{"compound": "pristine Mo(110)", "system": "C atom (bonded to 3 H and C; one of 3 alike) of intact adsorbed tBuNH2, coverage = 0.89/nm2", "method": "PBEsol ΔSCF on r²SCAN+rVV10 geometries", "remark": "its lab check passed, but had no case like this", "C 1s binding energy (referenced to the Fermi level, calibrated to one measured line) [eV]": 284.84}
{"compound": "[SiF3(BH3)]⁻ + HF → [BH4]⁻ + SiF4 (in water)", "system": "solutes in molecular (undissociated) form, 1 M in pure water, implicit solvation only", "method": "r²SCAN-D4/SMD//B3LYP-D4", "remark": "checked against only a few measurements; the continuum hydrates HF too weakly; continuum solvation is poor at so high a charge", "Gibbs free energy change for the reaction at 25 °C [kJ mol⁻¹]": -69.9}
{"compound": "C on N's site beside a vacancy of N in free-standing monolayer h-BN", "method": "HSE", "remark": "not checked against measurements", "formation energy when neutral (from graphite and N2 gas) [eV]": 10.09}
{"compound": "Q³ α-cristobalite SiO2(101) surface (4.9 SiOH nm⁻²)", "system": "band of the wag of CH2 bonded to C and Mo (mixed with the rock of CH3 bonded to C; one mode per cell) at the reacting site after the step O-MoCl4* + AlEt3 → O-MoEtCl3* + AlEt2Cl (earlier: MoCl5 binds at O-H and loses Cl as HCl), in-plane cell area of 1.6 nm²", "method": "GGA-PBEsol", "remark": "not checked against measurements; another conformer than in r2SCAN+rVV10; the product may have lower forms", "IR intensity per cell with the field normal to the surface [km/mol]": 0.1}
{"compound": "cubic indium sesquioxide", "system": "substitutional B impurity at the In site, C2-symmetry indium site, net defect charge +2, boron relaxes away from the substitutional position", "method": "GGA-PBEsol", "on-site force constant of B along the softest direction [eV/Å²]": 18.3, "B self-force constant in the principal direction of intermediate stiffness [eV/Å²]": 26.7, "largest eigenvalue of the on-site force-constant matrix of B [eV/Å²]": 30.0}
{"compound": "Br–Si(100)(2×1) with one Si–Br bond per dimer atom", "system": "Cl atom (in Cl2MoO2; bonded to Mo; one of 2 alike) of reacted MoO2Cl2 (turned into BrCl2MoO2 (with Br from the slab, on Si)), coverage = 0.85/nm2", "method": "r²SCAN on r²SCAN+rVV10 geometries", "remark": "other products may be lower; less sure, as electrons probably drifted into a level that the hole pulls down", "final-state Bader charge of Cl, including the core-hole charge [e]": 0.08, "gain in QTAIM electron population of the adsorbate due to the core hole (exaggerates the charge transfer)": 0.50}
{"compound": "AlH2(CH3)(ads) → AlH(CH3)(ads) + H(ads) on RuAl(110) with mixed Al/Ru termination", "method": "optB88-vdW//rev-vdW-DF2", "remark": "this method puts whole depositions too far uphill; a bond is so stretched that an adsorbate may be little more than its pieces", "ΔE_rxn (species adsorbed separately) [eV]": 0.03}
{"compound": "surface step Si3H8* → SiH3SiH2* + SiH3* on Si-terminated tetragonal WSi2(112) with a preadsorbed O coverage of 12.9 nm⁻²", "system": "in-plane cell area 1.24 nm²", "method": "r²SCAN+rVV10//rev-vdW-DF2", "remark": "the same calculation in rev-vdW-DF2 missed its lab check on clean surfaces' barriers; the surface itself rearranges; the layer rearranges into a higher form than its reference, and a lower one may exist; may include a further rebuilding of the surface; a lower path may have been missed; no saddle, and the path may rise further", "proposed-path E_max relative to infinitely separated product adsorbates [eV]": 2.78, "apparent activation energy along the proposed path, relative to the reactant in the gas phase [eV]": 2.17}